compound & theory & P-H distance in the transition state (breaking bond) [Å] & magnitude of the transition state's imaginary frequency (rigid slab) [cm-1] & net Bader charge on the adsorbate in the transition state [e] & zero-point correction to the forward barrier [eV] \\
\hline
the reaction PH* → H* + P* on Co/Si-terminated CoSi2(110) & rev-vdW-DF2 & 2.18 & 439 & -0.56 & -0.07 \\